{"formula": "ScBiO2Se", "sg": "Cmcm", "xc": "GGA-PBE", "remark": "doubtful: the cell and its end members may not have kept one structure", "energy of mixing from Bi2O2Se and Sc2O2Se in the I4/mmm structure [meV/atom]": 33.55}